DFT results

According to PBEsol on HSE06 geometries, vanadium on the Hf site in monoclinic hafnia (space group No. 14) (charge 0, spin 1/2, about C1 symmetry, nucleus: Hf with 7 O at 2.03 to 2.26 Å, 3.19 Å from the atom with the most spin) has a Voronoi atomic spin population ρ of 0.002 electrons.